BaSrOSe in Pca21; r²SCAN+rVV10; distance between the nearest strontium and oxygen atoms 2.37 Å; distance between the nearest barium and oxygen atoms 2.60 Å; distance between the nearest strontium and selenium atoms 3.00 Å
Y3BiTe in Pnma; r²SCAN+rVV10; distance between the nearest yttrium and tellurium atoms 3.03 Å; distance between the nearest yttrium and bismuth atoms 3.07 Å
K2Pd3PtSe6 in R-3m; r²SCAN+rVV10; distance between the nearest palladium and selenium atoms 2.46 Å; distance between the nearest platinum and selenium atoms 2.51 Å; distance between the nearest potassium and palladium atoms 3.32 Å
C5H9N2O4P in P21; r²SCAN+rVV10; distance between the nearest hydrogen and oxygen atoms 1.01 Å; distance between the nearest hydrogen and nitrogen atoms 1.02 Å; distance between the nearest carbon and hydrogen atoms 1.08 Å; distance between the nearest carbon and nitrogen atoms 1.33 Å; distance between the nearest phosphorus and oxygen atoms 1.51 Å
AcMnOsGe2 in I-4m2; DFT (r2SCAN); distance between the nearest manganese and germanium atoms 2.49 Å; distance between the nearest osmium and germanium atoms 2.49 Å; distance between the nearest actinium and germanium atoms 3.32 Å
Hf3RhPd2Al3 in P-62m; DFT (r2SCAN); distance between the nearest palladium and aluminum atoms 2.54 Å; distance between the nearest rhodium and aluminum atoms 2.61 Å; distance between the nearest hafnium and rhodium atoms 2.72 Å
KLiAg2Cl6 in P1; r²SCAN+rVV10; distance between the nearest silver and chlorine atoms 2.41 Å; distance between the nearest lithium and chlorine atoms 2.47 Å; distance between the nearest potassium and chlorine atoms 3.01 Å
Ba3MnAs3 in Cmce; r²SCAN+rVV10; distance between the nearest manganese and arsenic atoms 2.50 Å; distance between the nearest barium and arsenic atoms 3.29 Å; distance between the nearest barium and manganese atoms 3.32 Å
RbCu2ICl2 in P21/m; r²SCAN+rVV10; distance between the nearest copper and chlorine atoms 2.36 Å; distance between the nearest copper and iodine atoms 2.65 Å; distance between the nearest rubidium and chlorine atoms 3.24 Å
Tl3HfSb3Se8 in R-3m; r²SCAN+rVV10; distance between the nearest hafnium and selenium atoms 2.71 Å; distance between the nearest antimony and selenium atoms 2.86 Å; distance between the nearest thallium and selenium atoms 3.20 Å
Au8Sn in Immm; DFT (r2SCAN); shortest Au–Au distance 2.90 Å; distance between the nearest gold and tin atoms 2.94 Å
Rb6Zn4Sn5S17 in I-4m2; r²SCAN+rVV10; distance between the nearest zinc and sulfur atoms 2.32 Å; distance between the nearest tin and sulfur atoms 2.38 Å; distance between the nearest rubidium and sulfur atoms 3.22 Å
ErAgSi in P-62m; DFT (r2SCAN); distance between the nearest silver and silicon atoms 2.66 Å; distance between the nearest erbium and silicon atoms 2.91 Å
Y4AsPTe2 in P2/m; r²SCAN+rVV10; distance between the nearest yttrium and phosphorus atoms 2.80 Å; distance between the nearest yttrium and arsenic atoms 2.85 Å; distance between the nearest yttrium and tellurium atoms 3.10 Å
Ca2ZnSb2 in P21/c; r²SCAN+rVV10; distance between the nearest zinc and antimony atoms 2.63 Å; distance between the nearest calcium and antimony atoms 3.11 Å
Li2TaNbS4 in P-6m2; DFT (r2SCAN); distance between the nearest tantalum and sulfur atoms 2.49 Å; distance between the nearest niobium and sulfur atoms 2.50 Å; distance between the nearest lithium and sulfur atoms 2.55 Å